Computed values

Crystal  Space group  Case  Method  Chemical ordering energy predicted by a machine learning interatomic potential [meV atom⁻¹]
Na-Ga-Al compound NaGa2Al2  I4/mmm  pair: Al Ga  a learned potential, in random cells that it relaxed and DFT didn't  50
La-Ru-Ir-Ga compound LaRu4Ir4Ga8  I4/mmm  pair: Ir Ru  a learned potential, in random cells that it relaxed and DFT didn't  16